DFT results

crystal & case & functional & remark & result \\
\hline
a-SiO2 & one HCl molecule, lowest-energy solute site in one amorphous cell, centred 3.11 Å from the nearest atom of the solute-free host, minimum solute–host separation r(H–O) = 1.85 Å & rev-vdW-DF2 on r2SCAN+rVV10 geometries & not checked against measurements; a learned potential made the glass & solution energy (from the free gas, negative if bound) -0.34 eV \\
ZrO2 in the polar orthorhombic Pca2_1 structure with Gd replacing 6.25% and Ti replacing 3.12% of the cations, charge-balanced by vacancies on 1.56% of the O sites & unstressed, disorder represented by a single Zr29Gd2TiO63 quasirandom cell & r²SCAN & not checked against measurements; uncertain, as one strain is very soft & Hill bulk modulus 175 GPa; Hill shear modulus 89 GPa \\
gaseous InMe(iBu) & name: isobutyl(methyl)indium & binary-encounter-Bethe (BEB) theory on Hartree-Fock orbitals with an ωB97M-V threshold & not checked against measurements & peak total electron-impact ionization cross section 18.3 Å²; electron energy at the peak of the ionization cross section 72 eV \\
gas-phase dissociative ionization e⁻ + CF3CH2 → CH2=CF2 + F⁺ + 2 e⁻ & parent molecule: 2,2,2-trifluoroethyl radical & CCSD(T)//ωB97X-D3(BJ) & not checked against measurements & thermochemical threshold energy at 0 K 19.94 eV \\